Calculated properties

## orthorhombic Ge2 Na1 Pt5 [Immm, No. 71]
r2SCAN results
CIELAB lightness: 79
CIELAB a* (+ red, − green): 2
yellowness (b*): -1
metric chroma C*_ab: 3

## BaCu2Sb3 [I4/mmm]
r2SCAN+rVV10 results
CIELAB lightness: 77
CIELAB a* (+ red, − green): -3
yellowness (b*): 7
metric chroma C*_ab: 8